Calculated properties

At the HSE06 + one-dimensional multiphonon theory level, Mo at an interstitial site (Moᵢ) in wurtzite GaN (spin magnetic moments of 2 and 3 μB in charge states +4 and +3, respectively, metastable in charge state +4) (remark: the repulsion is overstated; such values missed their lab check badly, and real capture can be far faster) shows a σp (direct multiphonon, 300 K, q = +3) of 1.2e-22 cm², a σp (direct multiphonon, 150 K, q = +3) of 1.1e-24 cm², a σp (direct multiphonon, 450 K, q = +3) of 1.1e-21 cm², a direct multiphonon rate coefficient for hole capture at T = 300 K into the defect with initial charge q = +3 of 1.2e-15 cm³/s and an activation energy of the hole capture cross section near 300 K for charge state +3 of 0.16 eV.

According to HSE06 + one-dimensional multiphonon theory, O-site Te (Te_{O}) in baddeleyite-type HfO₂ (O site in a shell of 4 Hf, mean radius 2.20 Å, charge states +5 and +4 with net moments of 1 μB and 0 μB respectively, the +4 state being metastable) (remark: it has rearranged away from the named sites; one charge is never the lowest (negative U); an unsure charge correction; the host also self-traps holes; the repulsion is overstated; such values missed their lab check badly, and real capture can be far faster) has a σp (direct multiphonon, 300 K, q = +4) of 4.2e-24 cm², a σp (direct multiphonon, 450 K, q = +4) of 8.3e-23 cm², a direct multiphonon rate coefficient for hole capture at T = 300 K into the defect with initial charge q = +4 of 2.7e-17 cm³/s and an activation energy of the hole capture cross section near 300 K for charge state +4 of 0.21 eV.

At the r2SCAN + one-dimensional multiphonon theory with HSE06 coupling level, F at an interstitial site neighboring H at an interstitial site (Fᵢ–Hᵢ) in α-quartz O₂Si (spin magnetic moments of 1 and 0 μB in charge states +1 and 0, respectively, metastable in charge state 0) (remark: one charge would lose its carrier to a band; from an extrapolated curve; such values missed their lab check badly, and real capture can be far faster) shows a σp (direct multiphonon, 300 K, q = 0) of 1e-21 cm².

At the r2SCAN + one-dimensional multiphonon theory with HSE06 coupling level, a Ga vacancy defect (Vac_{Ga}) in GaInO₄Zn in P2/m (cation-ordered structure, total magnetic moment 1 μB for q = 0 and 0 μB for q = -1) (remark: one charge is never the lowest (negative U); the same atoms are lower as another defect; the spin is unsure; the carrier changes its orbital on the way; from an extrapolated curve; near or past the s-wave limit, so it only shows fast capture; depends on where the coupling is taken; such values missed their lab check badly, and real capture can be far faster) shows a σp (direct multiphonon, 300 K, q = -1) of 2e-13 cm².

At the HSE06 + one-dimensional multiphonon theory level, Si-site Hg (Hg_{Si}) in 4H-CSi (h configuration on the Si sublattice, M(q = 0) = 2 μ_B, M(q = -1) = 1 μ_B) (remark: the carrier changes its orbital on the way; from an extrapolated curve; other routes probably dominate; such values missed their lab check badly, and real capture can be far faster) shows a σp (direct multiphonon, 300 K, q = -1) of 1.6e-17 cm², a σp (direct multiphonon, 150 K, q = -1) of 1.3e-17 cm², a σp (direct multiphonon, 450 K, q = -1) of 2.9e-17 cm², a direct multiphonon rate coefficient for hole capture at T = 300 K into the defect with initial charge q = -1 of 1.5e-10 cm³/s and an activation energy of the hole capture cross section near 300 K for charge state -1 of 0.03 eV.

At the HSE06 + one-dimensional multiphonon theory level, Ir at an interstitial site (Irᵢ) in beta-N₄Si₃ (spin magnetic moments of 1 and 0 μB in charge states 0 and -1, respectively) (remark: the carrier changes its orbital on the way; such values missed their lab check badly, and real capture can be far faster) shows a direct non-radiative multiphonon capture cross-section for electrons at 300 K, defect initially in charge state 0 of 9.7e-19 cm², a direct non-radiative multiphonon capture cross-section for electrons at 150 K, defect initially in charge state 0 of 3e-19 cm², a direct non-radiative multiphonon capture cross-section for electrons at 450 K, defect initially in charge state 0 of 2.5e-18 cm², a nonradiative electron capture coefficient at 300 K, direct multiphonon emission, for a center initially in charge state 0 of 1.3e-11 cm³/s and an activation energy of the electron capture cross-section near 300 K, charge state 0 of 0.06 eV.

At the HSE06 + one-dimensional multiphonon theory level, the Ge–vacancy pair (Ge_{Si}–Vac_{Si}) in diamond cubic Si (spin magnetic moments of 1 and 0 μB in charge states -1 and -2, respectively, metastable in charge state -1) (remark: one vibration describes it poorly; such values missed their lab check badly, and real capture can be far faster) shows a direct non-radiative multiphonon capture cross-section for electrons at 300 K, defect initially in charge state -1 of 1.6e-17 cm², a direct non-radiative multiphonon capture cross-section for electrons at 150 K, defect initially in charge state -1 of 7.8e-19 cm², a direct non-radiative multiphonon capture cross-section for electrons at 450 K, defect initially in charge state -1 of 4.2e-17 cm², a nonradiative electron capture coefficient at 300 K, direct multiphonon emission, for a center initially in charge state -1 of 3.3e-10 cm³/s and an activation energy of the electron capture cross-section near 300 K, charge state -1 of 0.08 eV.

At the HSE06 + one-dimensional multiphonon theory level, O-site N (N_{O}) in β-Ga₂O₃ in C2/m (O site in a shell of 3 Ga, mean radius 1.91 Å, charge states +3 and +2 with net moments of 0 μB and 1 μB respectively, the +3 state being metastable) (remark: one charge is never the lowest (negative U); a lower electronic state was found; other routes probably dominate; such values missed their lab check badly, and real capture can be far faster) shows a direct non-radiative multiphonon capture cross-section for electrons at 300 K, defect initially in charge state +3 of 2.4e-22 cm², a direct non-radiative multiphonon capture cross-section for electrons at 150 K, defect initially in charge state +3 of 1.4e-23 cm², a direct non-radiative multiphonon capture cross-section for electrons at 450 K, defect initially in charge state +3 of 3.8e-21 cm², a nonradiative electron capture coefficient at 300 K, direct multiphonon emission, for a center initially in charge state +3 of 5.3e-15 cm³/s and an activation energy of the electron capture cross-section near 300 K, charge state +3 of 0.16 eV.